Computed values

r2SCAN run on Ga2Bi2Se5 in P-3m1 (remark: doubtful: it includes the strain energy of another functional's geometry) finished: energy of formation = -0.4 eV per atom
PBEsol run on Co2Ag2CuNi in C2/m finished: energy of formation = 0.3 eV per atom
rVV10 run on Bi2AlSbTe6 in Pm finished: energy of formation = -0.2 eV per atom
PBEsol run on Cs2AgCoCl6 in P-3m1 finished: energy of formation = -1.2 eV per atom
r2SCAN run on Sc5RhCu4 in P4/mmm finished: energy of formation = -0.4 eV per atom
r2SCAN+D3(BJ) run on Al3Cu3SeS5 in P31m (remark: doubtful: it includes the strain energy of another functional's geometry) finished: energy of formation = -0.8 eV per atom
r2SCAN run on Au3In2 in Fddd finished: energy of formation = -0.2 eV per atom
SevenNet-0 (machine-learned potential) run on sodium lanthanum titanate in P4/mmm finished: energy of formation = -3.1 eV per atom
r2SCAN run on Ba2FePbS6 in P4/mmm finished: energy of formation = -1.0 eV per atom
SOGGA11 run on TaWCo3Cu in R3m finished: energy of formation = 0.0 eV per atom
PBEsol run on Na2ScCoO4 in P2/m finished: energy of formation = -2.1 eV per atom
PBEsol run on In2NP in Cm finished: energy of formation = 0.0 eV per atom
HSE06 run on Y2Cu4As5 in I4/mmm finished: energy of formation = -0.7 eV per atom
OFR2 run on SiSbTe3 in Cm, Cm ordering, 63% unlike pairs (remark: doubtful: it includes the strain energy of another functional's geometry) finished: energy of formation = 0.0 eV per atom
rev-vdW-DF2 run on SnZrS2Se2 in C2/m finished: energy of formation = -0.9 eV per atom
r2SCAN run on BaAgCuPb2 in P4/nmm finished: energy of formation = -0.3 eV per atom